DFT results

| Compound | Space group | Case | Theory | Remark | Result |
|---|---|---|---|---|---|
| trigonal CaAl2Ge2 | #164 | at the r2SCAN equilibrium geometry | r²SCAN | its Fermi surface is small, so slight doping could change this greatly | product ρλ of resistivity and mean free path (constant mean free path, along a) 176 ×10⁻¹⁶ Ω m²; product ρλ of resistivity and mean free path (constant mean free path, along c) 472 ×10⁻¹⁶ Ω m²; product ρλ of resistivity and mean free path (constant mean free path, from the conductivity's mean over directions) 223 ×10⁻¹⁶ Ω m² |
| Cp adsorbed on Al-terminated Al3Ta(110) | - | - | rev-vdW-DF2 | - | net Bader charge on the adsorbate -0.76 e; work function change on adsorption (one adsorbate per 1.4 nm²) 0.03 eV; highest harmonic wavenumber of the adsorbate 3133 cm-1 |
| hexagonal Zr5AgPb3 | #193 | at the r2SCAN equilibrium geometry | PBEsol | - | ballistic conductance per area (across the (0001) plane) 0.568 ×10¹⁵ S/m²; ballistic conductance per area (across the (10-10) plane) 0.245 ×10¹⁵ S/m²; ballistic conductance per area (across the (11-20) plane) 0.246 ×10¹⁵ S/m²; ballistic conductance per area (across the (10-11) plane) 0.473 ×10¹⁵ S/m² |
| loss of OH from NbO2(OH) to give NbO2 in the gas phase | - | - | r²SCAN-D4//ωB97X-D3(BJ) | not checked against measurements | bond dissociation energy at 0 K 4.84 eV |
| wurtzite Al0.67Sc0.33N with Be on 8.33% of the cation sites and O on 8.33% of the anion sites | - | zero stress, one Al28Sc16Be4N44O4 special quasirandom structure (SQS), single-domain | r²SCAN+rVV10 | this method missed its lab check; uncertain, as one strain is very soft; functionals disagree widely | piezoelectric constant d33 22.0 pm/V |
| gas-phase reaction Fe(CO)4(NH3) → Fe(CO)3(NH3) + CO | - | - | ωB97M(2)//PBE0-D3(BJ) | this method missed its lab check; far from the other functionals; a ground state's spin is unsure | bond dissociation enthalpy at 298 K 212.5 kJ/mol |
| cubic nickel monoaluminide (NiAl) | #221 | niobium on a nickel site at an antiphase domain boundary lying on (110), R = 1/2[1-11], after in-plane sliding away from the ideal structure | r²SCAN | - | distance from Nb to its nearest atom (on the site nearest the fault plane) 2.566 Å; Bader charge of Nb (far from the fault) -1.24 e; distance from Nb to its nearest atom (far from the fault) 2.59 Å; relaxation volume (far from the fault) 12.1 Å³ |
| TiF4 + SiCl3 → TiF3 + SiCl3F (abstraction, gas phase) | - | - | CCSD(T)//ωB97X-D3(BJ) | the same calculation in ωB97M-V missed its lab check on activation energies; its basis overbinds saddles with such heavy atoms, so the barrier is probably too low | activation enthalpy at 298 K (from separated reactants, doublet path) 37.9 kJ/mol |
| a-InGaZnO (In:Ga:Zn = 3:2:1) | - | In atom (bonded to 6 O; 2.76 Å from the defect) at interstitial H (charge +1; as a hydroxyl; nearest metals Ga at 2.4 Å, Ga at 2.7 Å, In at 2.8 Å, Ga at 3.1 Å and Ga at 3.4 Å) | HSE06 on r²SCAN geometries | such values missed their lab check, which had only other elements; a learned potential made the glass; the sign means little, as η is near 1 | quadrupole coupling C_Q of ¹¹⁵In -131 MHz |
| gaseous Hf(NMe2)3(OiPr) | - | name: tris(dimethylamido)(isopropoxo)hafnium | ωB97M-V without VV10//ωB97X-D3(BJ) | - | dipole moment 0.56 D |
| wurtzite AlN with In on 33.3% of the cation sites | - | (0001) film at +1% biaxial strain, one quasi-random Al32In16N48 cell | LDA | not checked against measurements | static permittivity perpendicular to c (at fixed strain) 9.61; static permittivity along c (at fixed strain) 11.00 |
| asymmetric 31-degree grain boundary with boundary planes (-5 -3 4) and (-3 2 1) in theta-phase CuAl2 | - | - | r²SCAN | - | radius of the largest interstitial hole, to the nearest nucleus 2.13 Å |
| the gas-phase dissociative electron attachment e⁻ + SiH2(OtBu) → SiH(OtBu)⁻ + H | - | - | PBE0-D3(BJ)//ωB97X-D3(BJ) | not checked against measurements | thermochemical threshold energy at 0 K 1.93 eV |
| hexagonal lanthanum oxide | #164 | C at the O position, at the 1a Wyckoff position with 6 La + 6 O neighbours, average distance 2.94 Å | HSE06 | a further charge may be stable | highest stable charge 6 e; lowest stable charge -2 e |
| a-InGaZnO (In:Ga:Zn = 4:2:3) | - | H atom (neighbours Ga at 1.72 Å (which has 3 O), In at 2.09 Å (4 O), In at 2.18 Å (5 O); nearest O at 2.45 and 2.48 Å; H at 2.08 Å) at an O vacancy holding two H (charge 0; as two H on metals; the missing O was bonded to 2 In and 2 Ga; nearest metals Ga at 1.7 Å, Ga at 2.2 Å, In at 2.4 Å, In at 2.4 Å and Zn at 3.6 Å) | HSE06 on r²SCAN geometries | such values missed their lab check, which had only other elements; a learned potential made the glass | quadrupole coupling C_Q of ²H 0.054 MHz; field-gradient asymmetry η 0.44 |
| diamond-cubic germanium | #227 | H interstitial defect, most stable configuration on the diffusion path | HSE06 | the same calculation in r2SCAN missed its lab check | lowest principal value of the elastic dipole (positive if it expands the crystal) (charge +1, Fermi level at the valence band top) 4.2 eV; middle principal value of the elastic dipole (positive if it expands the crystal) (charge +1, Fermi level at the valence band top) 4.2 eV; highest principal value of the elastic dipole (positive if it expands the crystal) (charge +1, Fermi level at the valence band top) 8.4 eV |